First-principles data

Q: What does DD-RSH-CAM give for Na on Al's site in ScAl7N8 in Cm (an ordered alloy, on the 2a site with 4 N neighbours at a mean 1.91 Å) (remark: this charge state isn't settled)?
A: The shortest Na–N bond length, q = +1 is 2.23 Å, the Na displacement from the ideal lattice site, charge state +1 is 0.09 Å, the shortest Na–N bond length, q = 0 is 2.21 Å and the Na displacement from the ideal lattice site, charge state 0 is 0.08 Å.